First-principles data

Formula	System	Theory	Result
cubic AlP(110)/c-BN(110) interface	-	r2SCAN+rVV10	ideal work of separation (W_sep) 0.53 J m-2; closest atomic contact across the interface 2.00 angstrom; potential step due to the interface dipole -0.17 eV
Zn-for-Ga or Zn-for-In substitution at the heterointerface of In0.25Ga0.75N on (0001)-oriented GaN	2D concentration of 2.85×10¹⁴ atoms per cm²	HSE06 hybrid DFT	substitutional impurity energy on the gallium site in the bulk region of GaN, referenced to the principal interface site 0.13 eV; energy with respect to the main interfacial site when replacing gallium in the first atomic layer of GaN 0.06 eV; energy for Ga-site substitution in the second In0.25Ga0.75N atomic layer with respect to the main interfacial site 0.00 eV; substitutional impurity energy on the gallium site in the bulk region of In0.25Ga0.75N, referenced to the principal interface site -0.03 eV